DFT results

Calculations on a (110) slab of AgAl2Co [No. 123] (8.2 Å thick film) with PBE yield a mean density of states in a window of roughly ±0.2 eV centred on EF of 0.507 states/eV per atom and a highest spin magnetic moment among all atomic sites of 0.126 μB.